First-principles data

Calculations on the reaction Si-N + HBr → Si-Br + H-N of one molecule with one Si-N bond in Si52N56H16 supercell representing Si-rich amorphous SiN:H with 13 at% H (at one 1.74 Å bond picked for a low transition state and for a low product, with the attacked Si bonded to 2 N and 2 Si, and the leaving N to 1 H and 2 Si at angles of 113° and 138° to the bond) with transition-state theory on r2SCAN+rVV10 (remark: not checked against measurements; the glass is a bond-switching model; may be several orders of magnitude too high; the attacked bond doesn't fully break; no tunnelling or back reaction) yield a log10 rate coefficient (s⁻¹, molecule already at the bond, 25 °C) of 8.5 and a log10 of the rate in s⁻¹, normalized per bond, at the equilibrium gas loading for 1 bar and 25 °C of 6.3.

With transition-state theory on r2SCAN+rVV10, we obtain for the reaction B-O + H2 → B-H + H-O of one molecule with one B-O bond in borosilicate glass with an atomic ratio B:Si = 4:15 (modeled as Si30B8O72) (one typical site, d(B–O) = 1.36 Å, ∠B–O–Si = 149°, attacked B coordination 3 O, leaving O coordination 1 B + 1 Si) (remark: not checked against measurements; the glass is a bond-switching model; may be several orders of magnitude too high; no tunnelling or back reaction) a log10 rate coefficient (s⁻¹, molecule already at the bond, 25 °C) of -26.4 and a log10 of the rate in s⁻¹, normalized per bond, at the equilibrium gas loading for 1 bar and 25 °C of -29.0.

With r2SCAN+rVV10 + harmonic transition-state theory on rescaled rev-vdW-DF2 geometries and vibrations, we obtain for C out-diffusion at Al-terminated Al3Ti(110) (1.4 C/nm², subsurface (≤ 2.15 Å deep) → surface, most stable site of each) (remark: not checked against measurements) a decadic logarithm of the 200 °C rate coefficient in s⁻¹ of -4.4, a decadic logarithm of the 300 °C rate coefficient in s⁻¹ of -1.4 and a decadic logarithm of the 400 °C rate coefficient in s⁻¹ of 0.8.

Calculations on outward migration of nitrogen at the Co/Si-terminated (100) surface of CoSi (1.3 N atoms/nm², from the lowest-energy site at a depth of 2.15–4.3 Å to the lowest-energy site within 2.15 Å below the surface) with r2SCAN+rVV10 + harmonic transition-state theory on rescaled rev-vdW-DF2 geometries and vibrations (remark: not checked against measurements; the slab may have a lower magnetic state; a lower route may have been missed) yield a decadic logarithm of the 200 °C rate coefficient in s⁻¹ of 1.3, a decadic logarithm of the 300 °C rate coefficient in s⁻¹ of 3.4 and a decadic logarithm of the 400 °C rate coefficient in s⁻¹ of 4.9.

Calculations on outward diffusion of O on Si-terminated TiSi2 (C49) (021) (axes a < c < b, the most weakly bound atom of an adsorbed layer of 4.9 O atoms/nm² (4 per cell), with the others left on the surface, from its most stable site 2.37 to 4.73 Å deep to that up to 2.37 Å deep) with RPBE + harmonic transition-state theory on rescaled rev-vdW-DF2 geometries and vibrations (remark: not checked against measurements; the real surface would probably be partly covered by its own adatoms) yield a decadic logarithm of the 200 °C rate coefficient in s⁻¹ of 7.1, a decadic logarithm of the 300 °C rate coefficient in s⁻¹ of 8.1 and a decadic logarithm of the 400 °C rate coefficient in s⁻¹ of 8.9.

With RPBE + harmonic transition-state theory on rescaled rev-vdW-DF2 geometries and vibrations, we obtain for inward hopping of N at the Cu (110) facet (1.8 × 10¹⁴ N atoms/cm², from the preferred adsorption site to the preferred site up to 2.15 Å below the surface) (remark: the same calculation in rev-vdW-DF2 missed its lab check) a decadic logarithm of the 200 °C rate coefficient in s⁻¹ of 6.2, a decadic logarithm of the 300 °C rate coefficient in s⁻¹ of 7.4 and a decadic logarithm of the 400 °C rate coefficient in s⁻¹ of 8.2.